Computed values

[r²SCAN with HSE06 band edges] CaMg3(CO3)4 in R32, Mg(Ca) center, in the growth that favours it most (remark: further charges may be stable): formation energy with Fermi level in mid gap = 0.74 eV
[r²SCAN with HSE06 band edges] Ag2SnGeS4 in Pmn21, N on S's site, site 2a at 0 0.66 0.61, in the growth that favours it most: formation energy with Fermi level in mid gap = 2.24 eV
[r²SCAN with HSE06 band edges] LiNbO3-type zinc metatitanate, v(O) center, in the growth that favours it most: formation energy with Fermi level in mid gap = 0.21 eV
[r²SCAN with HSE06 band edges] aluminum nitride, Mg(Al) center, in the growth that favours it most (remark: further charges may be stable): formation energy with Fermi level in mid gap = 0.45 eV
[r²SCAN with HSE06 band edges] wurtz-stannite AgCd2GaS4, v(Cd) center, in the growth that favours it most (remark: further charges may be stable): formation energy with Fermi level in mid gap = 1.62 eV
[r²SCAN with HSE06 band edges] Ga4AsP3 in P-43m, P on Ga's site, in the growth that favours it most: formation energy with Fermi level in mid gap = 2.19 eV
[r²SCAN with HSE06 band edges] cotunnite hafnium oxide, Eu(Hf) center, in the growth that favours it most: formation energy with Fermi level in mid gap = 0.96 eV
[r²SCAN with HSE06 band edges] silver dimolybdate in P-1, H(i) center, in equilibrium with the phases into which the crystal would decompose (remark: further charges may be stable): formation energy with Fermi level in mid gap = 0.44 eV